Simulation summary

Formula & Symmetry & Case & Functional & Density of states within about 0.2 eV of the Fermi energy [states/eV per atom] \\
\hline
NiAs-type CoS & P63/mmc & (10-10) surface, 14.3 Å film & r2SCAN & 0.694 \\